First-principles data

Within PET-MAD-S 1.6 (machine-learned potential), MgIrAs₂ (R3m, No. 160) (at 4.5 GPa) is found to have a volume of 22.1 Å³/atom.